Simulation summary

B3LYP-D4/C-PCM predicts that the third transition state in the aqueous cleavage of the Si-N bond of Si(NH2)2F-NHSiH3 (a cluster model of silicon nitride) by acid hydrolysis with H3O⁺ (3 further explicit waters, etchant at 1 mol/L, associative path; at this point: 2 H transfers) has a distance between the central Si and the leaving N of 1.726 Å and an imaginary frequency magnitude of 630 1/cm.
B3LYP-D4/C-PCM predicts that the sixth intermediate in the aqueous cleavage of the Si-N bond of Si(NH2)3-NH2 (a cluster model of silicon nitride) by H3PO4 with H3O⁺ (3 further explicit waters, etchant at 1 mol/L, its parts already together, associative path; at this point: adduct) has a distance between the central Si and the leaving N of 1.947 Å.